Calculated properties

1. Pt adatom on freestanding monolayer 1T-HfSe2: rev-vdW-DF2 (remark: not checked against measurements) binding energy of the free neutral atom to the sheet (positive if bound) 4.71 eV
2. single Ti atom adsorbed on a free-standing 2H-WS2 monolayer at +2% biaxial strain: rev-vdW-DF2 (remark: not checked against measurements) binding energy of the free neutral atom to the sheet (positive if bound) 3.27 eV
3. S adatom on freestanding monolayer 1T-PtSe2: rev-vdW-DF2 (remark: depends on the cell's size; not checked against measurements) binding energy of the free neutral atom to the sheet (positive if bound) 2.72 eV
4. N adatom on freestanding monolayer 1T-ZrSe2: r2SCAN+rVV10 (remark: the same atoms are lower as another defect; not checked against measurements) binding energy of the free neutral atom to the sheet (positive if bound) 1.80 eV